DFT results

Task: estimate the scalar-relativistic ωB97M-V result for an isolated system of one neutral selenium atom and one neutral bismuth atom (most stable electronic state found, E = 0 for the dissociated atoms) (remark: not checked against measurements).
Answer: interaction energy (0.35 Å apart) 9681.7 eV, interaction energy (0.4 Å apart) 6696.7 eV, interaction energy (0.45 Å apart) 4727.4 eV, interaction energy (0.5 Å apart) 3372.6 eV, interaction energy (0.6 Å apart) 1821.7 eV and interaction energy (0.7 Å apart) 1063.2 eV